Calculated properties

Compound  Space group  Case  Functional  Remark  Result
gas-phase reaction Sr(guan)2 → Sr(guan) + guan  -  guan: N,N'-diisopropyl-2-dimethylamidoguanidinato  ωB97M-V//PBE0-D3(BJ)  not checked against measurements  BDE at 298 K 403.7 kJ/mol; free energy change ΔG for the reaction at 298 K, 1 bar 339 kJ/mol; free energy change ΔG for the reaction at 500 K, 1 bar 291 kJ/mol; free energy change ΔG for the reaction at 700 K, 1 bar 244 kJ/mol
one Ti atom on free-standing monolayer 1H-WSe2 with O in place of one Se of the upper face  -  -  RPBE on r²SCAN+rVV10 geometries  the same calculation in r2SCAN+rVV10 missed its lab check; a lower state that displaces an atom of the sheet isn't counted  binding energy at the most stable site, relative to the free atom (positive = bound) 2.30 eV; energy at the global minimum site vs. adatom on the pristine sheet -1.12 eV
orthorhombic La2Sn5  Cmmm  r2SCAN structure, axes a < c < b  HSE06 + Boltzmann transport with a constant relaxation time  the same calculation in r2SCAN missed its lab check on Hall coefficients for a constant mean free path; a component's sign depends on the scattering that is assumed; so anisotropic that a polycrystal's value can lie far from the mean  ordinary Hall effect (OHE) coefficient in a weak a-axis magnetic field at 295 K (negative for electrons) -0.429 ×10⁻¹⁰ m³/C; weak-field ordinary Hall coefficient at 295 K with the magnetic field along the b axis -1.41 ×10⁻¹⁰ m³/C; low-field ordinary Hall coefficient RH at 295 K for B ∥ c 5.36 ×10⁻¹⁰ m³/C; direction-averaged initial slope dρ_H/dB of the ordinary Hall resistivity at 295 K (negative if electron-like) 1.17 ×10⁻¹⁰ m³/C
gaseous isopropoxodimethylindium (InMe2(OiPr))  -  O atom (bonded to C and In), isolated molecule  r²SCAN ΔSCF on r²SCAN+rVV10 geometries  its lab check passed, but lacked some of these elements  vacuum-referenced O 1s core-level binding energy calibrated against one experimental peak 535.75 eV; O 1s core-level shift with respect to O bound to 2 H atoms in gaseous H2O -4.15 eV; initial-state part of BE(O 1s) − BE(1s of O bonded to 2 H in H2O gas) -1.48 eV; final-state contribution to the O 1s core-level shift relative to O bonded to 2 H in gas-phase H2O -2.67 eV
methyl-functionalized amorphous SiO2 (model of SiOCH) with 2.8 Si-CH3/nm² and 1.4 OH/nm²  -  Co(CO)3(NO) adsorbed, 1.45 nm² cell  HSE06-D3(BJ)//r²SCAN+rVV10  not checked against measurements; its electronic state is in doubt; one patch of a glass that a learned potential made; the slab may have a lower form  energy of molecular adsorption, with negative values meaning bound -0.57 eV
gaseous SnH2I  -  name: dihydridoiodotin  ωB97X-D3(BJ)  -  vibrational wavenumber in the harmonic approximation (mode 1 out of 6, lowest first) 224 cm-1; vibrational wavenumber in the harmonic approximation (mode 2 out of 6, lowest first) 461 cm-1; vibrational wavenumber in the harmonic approximation (mode 3 out of 6, lowest first) 547 cm-1; vibrational wavenumber in the harmonic approximation (mode 4 out of 6, lowest first) 701 cm-1; vibrational wavenumber in the harmonic approximation (mode 5 out of 6, lowest first) 1887 cm-1; vibrational wavenumber in the harmonic approximation (mode 6 out of 6, lowest first) 1919 cm-1
Si2N2O  Cmc21  P on Si's site, charge -2, spin 1/2, about C1 symmetry, nucleus: Si with 3 N at 1.63 to 1.78 Å and 1 O at 1.66 Å, 3.94 Å from the atom with the most spin  DD-PBE0 on HSE06 geometries  this charge is never the stable one; the isotropic part lacks core polarization  isotropic hyperfine constant a(²⁹Si) -5.52 MHz; A_dip(²⁹Si) (A∥ = A_iso + 2A_dip) -1.36 MHz
H3O⁺-assisted hydrolysis of Sn(OH)3–OSn(OH)3 (a cluster mimicking SnO2) at the Sn–O bond in water  -  1 further explicit water, etchant at 1 mol/L, hydrolysis  ωB97M-V/C-PCM//B3LYP-D4  this method missed its lab check; the metal has fewer neighbors than in many solids, so may react far more easily than its film; the metal may hold too few waters; with so few waters the separated reactants lie too high, so the etchant seems too reactive; ωB97M-V's barriers on metals are below measured ones; forms with a further bridge, which can be much lower, were left out  ΔG‡(25 °C, largest rise from reactants or any earlier minimum) 53.8 kJ/mol; log10 of the Eyring rate constant per bond (s⁻¹) at 25 °C and 1 M etchant 3.4
Si(100)-(2×1), with one H on each dimer atom, then modified (H replaced by Cl: 6.8 per nm²)  -  recoil ejection of Cl from the surface, kick along the outward normal to the Cl atom, which has 1 Cl-Si bond to the surface and is outermost, 1.18 nm² cell at 0 K  r²SCAN+rVV10 on r²SCAN geometries  the same calculation in r2SCAN missed its lab check on differences between elements' cohesive energies  energy cost of removing a neutral chlorine atom with all atomic positions fixed 4.19 eV
interstitial H in a non-crystalline In-Ga-Zn mixed oxide (In:Ga:Zn = 2:1:2 by moles of metal)  -  mean over O sites bonded to 2 Ga + 2 Zn  r2SCAN  a learned potential made the glass; not checked against measurements  energy relative to the average O site, charge +1 0.15 eV
solid Al2(NEt2)2(tBu)Cl3  -  molecular crystal, space group P21/c, 4 formula units per primitive cell, hypothetical packing copied from the Ga analogue  rev-vdW-DF2  -  intermolecular d_min(Al···C) 4.31 Å
zincblende CuBr  -  -  rev-vdW-DF2  not checked against measurements  formation energy from the elements (from solid Cu and Br₂ gas) -0.39 eV per atom
fcc Cu(111) / Al-terminated Cmmm Al2Ti(001) junction  -  listed from the bottom up, matched at 18:4 surface cells, strained by up to 2.5%, each crystal's close-packed rows turned from the last one's by 2°  PBEsol  the same calculation in r2SCAN missed its lab check; an idealized interface  work of adhesion between lower copper and upper Al2Ti 3.07 J/m2
single gas-phase pair of neutral Nb and Tc atoms  -  lowest electronic state found, relative to the separate atoms  scalar-relativistic Hartree-Fock  not checked against measurements  interatomic potential at 1.3 Å 38.68 eV; interatomic potential at 1.4 Å 22.82 eV; interatomic potential at 1.5 Å 13.58 eV; interatomic potential at 1.6 Å 8.274 eV; interatomic potential at 1.8 Å 3.258 eV; interatomic potential at 2 Å 1.295 eV
the reaction RhCl(PF3)2* + Al* → Rh(PF3)2* + AlCl* on Rh(111)  -  -  rev-vdW-DF2  -  Rh-Cl bond length in the transition state (breaking bond) 2.63 Å; TS Cl···Al distance (bond formation) 2.77 Å; magnitude of the imaginary vibrational wavenumber at the saddle point, slab kept rigid 87 cm-1; Q_ads^TS (Bader, net) 0.80 e; ZPE correction to the forward barrier -0.01 eV
amorphous In-Ga-Zn-O (In:Ga:Zn = 4:1:1)  -  In atom (bonded to 5 O; 2.79 Å from the defect) at interstitial H (charge -1; as a hydroxyl; nearest metals In at 2.4 Å, Zn at 2.6 Å, In at 2.8 Å, In at 2.8 Å and In at 3.1 Å)  r2SCAN  such values missed their lab check, which had only other elements; a learned potential made the glass; metals trap two of the electrons, and in HSE06 such forms are almost never as stable as charge +1; includes a lasting rearrangement of the glass  ¹¹⁵In quadrupole coupling C_Q (eQV_zz/h) -175 MHz; asymmetry ηQ of the quadrupole coupling tensor 0.81
2H-WS2  -  Al interstitial  r²SCAN+rVV10  the spin is unsure; a lower state may be missing  no. of unpaired e⁻ (charge +3) 0.0; no. of unpaired e⁻ (charge +2) 1; no. of unpaired e⁻ (charge +1) 0.0; on-site magnetic moment of Al in the +2 charge state, integrated over the PAW sphere 0.13 μB
C in place of one Ru atom 2.3 Å below the stepped Ru(10-15) surface  -  C relaxes off the site  RPBE on rescaled rev-vdW-DF2 geometries  the same calculation in rev-vdW-DF2 missed its lab check on pure metals  formation energy of substitutional C at the Ru site with respect to CH4(g) − 2 H2(g) and Ru(s) 3.11 eV; solute segregation energy (zero at the corresponding site 3.9 Å deep, negative where this site is more stable) -1.27 eV
alpha-Ta2C  P-3m1  -  RPBE//rev-vdW-DF2  not checked against measurements  formation enthalpy at 298 K including harmonic vibrational contributions -0.625 eV per atom
cyclo[CH(SiCl3)CHCHCHCH](ads) → C5H5(ads) + SiCl3(ads) over Co/Si-terminated CoSi (100)  -  -  harmonic transition-state theory on r²SCAN+rVV10//rev-vdW-DF2  the same calculation in rev-vdW-DF2 missed its lab check on barriers; the slab's lower magnetic state isn't used  log10 of the rate constant of the forward reaction in s⁻¹ at 200 °C -1.8; log10 of the rate constant of the forward reaction in s⁻¹ at 300 °C 0.7; log10 of the rate constant of the forward reaction in s⁻¹ at 400 °C 2.6; lg(k_rev/s⁻¹) at 300 °C, site-normalised, unit coverages -7.5; reactive sticking coefficient at 300 °C (log10) -2.8
trigonal Ni2Al3  P-3m1  Co-on-Al substitution, the 1a Al site  r²SCAN + defect scattering theory  not checked against measurements; the functionals differ widely  average residual resistivity per at.% over crystal directions, dilute limit 13.9 μΩ cm per at.%; a-axis residual resistivity per atomic percent in the dilute limit 12.1 μΩ cm per at.%; c-axis residual resistivity per atomic percent in the dilute limit 17.5 μΩ cm per at.%
c-In2O3  -  N-on-O substitution next to a F-on-O substitution, charge 0, atom: F with 4 In at 2.24 to 2.53 Å, 4 O at 2.68 to 2.87 Å and 1 N at 2.88 Å, part of the defect  r²SCAN ΔSCF  such values missed their lab check, which had only other elements  ΔEB(F 1s) relative to F_O (q = +1) -0.62 eV; initial-state contribution to the F 1s core-level shift relative to substitutional F on the O site in charge state +1 -0.60 eV; final-state contribution to the F 1s core-level shift relative to F on the O site in charge state +1 -0.02 eV
the gas-phase dissociative electron attachment e⁻ + GeCl(NH2)3 → Ge(NH2)3⁻ + Cl  -  -  ωB97M-V//ωB97X-D3(BJ)  not checked against measurements  thermochemical threshold at 0 K 2.74 eV
second transition state in the aqueous cleavage of the Si-O bond of Si(OH)-O at a corner of the prism Si6O9, on the edge between its two triangles, whose other corners bear H (a cluster model of SiO2) by acid hydrolysis with H3O⁺  -  3 further explicit waters, etchant at 1 mol/L, associative path; at this point: H transfer  B3LYP-D4/C-PCM  -  Si-O bond distance (bond to the leaving group) 1.851 Å; modulus of the imaginary frequency ωi 466 cm-1